Ga6As3P2Sb in Cm (+3% uniaxial strain along [001], other dimensions held) was studied in GGA-PBEsol, where its E_strain equals 7.861 meV/atom and its uniaxial normal stress (compression negative) equals 3.726 GPa.
NbBaP2O8 in P-3m1 was studied in TM (remark: doubtful: a missing or small moment may come from starting with too little spin, or none), where its N(E) within ~0.4 eV of EF equals 0.379 states/eV per atom.
Within HSE, WO2 in Pbcn (cell parameters taken from TiO2) is found to have a computed band gap Eg of 0.0 eV.
Within optB86b-vdW, Pd7V in Fm-3m is found to have a net spin moment of 0.2 μ_B/atom.